First-principles data

r2SCAN+rVV10 predicts that a free-standing (112) slab of tetragonal (P42/nmc) HfO2 with 8 cation layers (indexed on a 3.6 × 3.6 × 5.2 Å cell, with 1 HCl taken up on each face per 36 Å² cell) (remark: not checked against measurements; it may have no barrier to the lower form; only metastable) has a mean bond length in cation plane 1 from each surface, averaged over both sides of 2.114 angstrom, a mean bond length in cation plane 2 from each surface, averaged over both sides of 2.099 angstrom, a mean bond length in cation plane 3 from each surface, averaged over both sides of 2.164 angstrom and a mean bond length in cation plane 4 from each surface, averaged over both sides of 2.130 angstrom.
r2SCAN+rVV10 gives a slab model of the monoclinic ZrO2 (110) surface (P21/c, free-standing, 6 cation layers) (bare) (remark: not checked against measurements) a mean bond length in cation plane 1 from each surface, averaged over both sides of 2.079 angstrom, a mean bond length in cation plane 2 from each surface, averaged over both sides of 2.136 angstrom and a mean bond length in cation plane 3 from each surface, averaged over both sides of 2.132 angstrom.
r2SCAN+rVV10 gives a slab model of the monoclinic Hf0.5Zr0.5O2 (101) surface (P21/c, free-standing, 3 cation layers) (Hf and Zr in alternate planes, bare) (remark: not checked against measurements; the film left that phase as it relaxed, and what it became depends on the search) a mean bond length in cation plane 1 from the higher-E_vac surface of 2.025 angstrom, a mean bond length in cation plane 2 from the higher-E_vac surface of 2.058 angstrom and a mean bond length in cation plane 3 from the higher-E_vac surface of 2.031 angstrom.